Calculated properties

| Compound | Case | Functional | Force pulling the GeH back (at 144.74 fs) [eV/Å] | Force pulling the GeH back (at 182.16 fs) [eV/Å] |
|---|---|---|---|---|
| Si0.5Ge0.5(100), with OH on each dimer's Si and H on its Ge, on alternate sides of the row | recoil ejection of GeH from the surface, kick along the outward normal to the group GeH as a whole, which has 1 Ge-Ge and 2 Ge-Si bonds to the surface and whose Ge lies 2.12 Å below the highest atom, 1.22 nm² cell at 0 K, one trajectory after a recoil of 8.166 eV | r2SCAN molecular dynamics | 0.31 | -0.89 |